Calculated properties

When BiRhBr6 [#5] is calculated with HSE06+D3(BJ), the formation energy from the elements is -0.88 eV atom⁻¹. We ran PET-OMAD-S (machine-learned potential) on Y3Sc2AlN6 [Cmmm] and found that its formation energy from the elements is -1.66 eV atom⁻¹. When PtIrAl2 [Fm-3m] is calculated with LDA, the formation energy from the elements is -0.88 eV atom⁻¹. When Ru2RhPt [#10] is calculated with LDA, the formation energy from the elements is 0.06 eV atom⁻¹. When ScMoSnN [P63mc] is calculated with mBEEF (remark: doubtful: it includes the strain energy of another functional's geometry), the formation energy from the elements is -0.71 eV atom⁻¹. When AgAl [Amm2] is calculated with SevenNet-l3i5 (machine-learned potential), the formation energy from the elements is -0.03 eV atom⁻¹. When GeHgS2 [#164] is calculated with r2SCAN, the formation energy from the elements is -0.19 eV atom⁻¹. We ran LDA on LaNi4Ge [Cmmm] and found that its formation energy from the elements is -0.50 eV atom⁻¹. When BeCdSn2Bi4 [#82] is calculated with PET-OMAD-S (machine-learned potential), the formation energy from the elements is 0.16 eV atom⁻¹. When HfTiSnO6 [#149] is calculated with PBEsol, the formation energy from the elements is -2.70 eV atom⁻¹. When PdIr2Si2 [#164] is calculated with PBEsol, the formation energy from the elements is -0.58 eV atom⁻¹. We ran r2SCAN on V4InGeN2 [P-6m2] and found that its formation energy from the elements is -0.75 eV atom⁻¹. When AgAlGeSe4 [#82] is calculated with TM, the formation energy from the elements is -0.43 eV atom⁻¹. When ordered HgS0.6Te0.4 [#44] is calculated with PBEsol, the formation energy from the elements is -0.16 eV atom⁻¹. We ran r2SCAN on Sc5InN6 [#47] and found that its formation energy from the elements is -1.82 eV atom⁻¹. When Zr5Pt3 [P-4m2] is calculated with rev-vdW-DF2 (remark: doubtful: it includes the strain energy of another functional's geometry), the formation energy from the elements is -0.77 eV atom⁻¹. When Sr3PtO4 [#139] is calculated with r2SCAN, the formation energy from the elements is -2.36 eV atom⁻¹. We ran LAK on Sc2AsTe [#166] and found that its formation energy from the elements is -1.31 eV atom⁻¹. When β-CuCNS [R3m] is calculated with RPA@r2SCAN, the formation energy from the elements is 0.13 eV atom⁻¹. When ordered MgS0.2Se0.8 [#71] is calculated with r2SCAN+rVV10 (remark: doubtful: it includes the strain energy of another functional's geometry), the formation energy from the elements is -1.52 eV atom⁻¹. When TiAg2In [F-43m] is calculated with RPA@r2SCAN, the formation energy from the elements is 0.00 eV atom⁻¹. We ran optB88-vdW on ordered NaMgSb0.5P0.5 [#129] ((2+2) SL) and found that its formation energy from the elements is -0.64 eV atom⁻¹. We ran HSE06 on Ca3Al4Ga2 [#189] (remark: doubtful: it includes the strain energy of another functional's geometry) and found that its formation energy from the elements is -0.35 eV atom⁻¹. We ran LDA on ordered SnPTe0.5Se0.5 [#44] (remark: doubtful: it includes the strain energy of another functional's geometry) and found that its formation energy from the elements is 0.11 eV atom⁻¹. When Sc3Ag2Zn3 [#189] is calculated with PBEsol, the formation energy from the elements is -0.22 eV atom⁻¹. We ran HSE06 on ordered CaSn0.5Ge0.5P2 [#82] and found that its formation energy from the elements is -0.57 eV atom⁻¹. When Mg2Cd4S3Se3 [Cm] is calculated with MACE-MPA-0 (machine-learned potential), the formation energy from the elements is -0.75 eV atom⁻¹. We ran PBEsol on TiHfNbC3 [#44] and found that its formation energy from the elements is -0.86 eV atom⁻¹. We ran PBEsol on BaBe2P2 [P-3m1] and found that its formation energy from the elements is -0.62 eV atom⁻¹. When YAgS2 [#5] is calculated with PBEsol, the formation energy from the elements is -1.37 eV atom⁻¹. When Ta3MoN4 [#187] is calculated with HSE06, the formation energy from the elements is -1.03 eV atom⁻¹. We ran LAK on Cs2SnCl4IBr [#107] and found that its formation energy from the elements is -1.71 eV atom⁻¹.